DFT results

[DFT (PBEsol)] Nb2Ti3Mo4 intermetallic [No. 164]: elastic stiffness constant C33 = 292.6 GPa, elastic stiffness constant C44 = 63.09 GPa, Poisson's ratio (Hill) = 0.361, longitudinal wave speed c_L in a polycrystal = 5.683 km/s, transverse elastic wave velocity in the polycrystal = 2.651 km/s, θ_D from elastic constants = 353.4 K
[rVV10] SnGeS3 [No. 162]: formation energy from the elements = -0.42 eV/atom
[DFT (PBEsol)] RbMg3CdP3 (rubidium magnesium cadmium phosphide) [No. 25], fixed CsMg3CdP3 cell: θ_D from elastic constants = 235.2 K
[PET-OMat-S (machine-learned potential)] SrPdFeAl5 [Imm2] (remark: without LO-TO splitting): highest-frequency Γ mode without LO–TO splitting = 422 1/cm